{"formula": "m-HfO₂", "case": "substitutional C impurity at the O site, O site surrounded by 3 Hf atoms averaging 2.08 Å away, m_tot(q = +4) = 0 μB, m_tot(q = +3) = 1 μB, q = +3 not in its ground-state configuration", "xc": "HSE", "remark": "it has rearranged away from the named sites", "mass-weighted displacement ΔQ between charge states +4 and +3 [amu^½ Å]": 2.63, "maximum displacement of any atom between the q = +4 and q = +3 geometries [Å]": 0.18}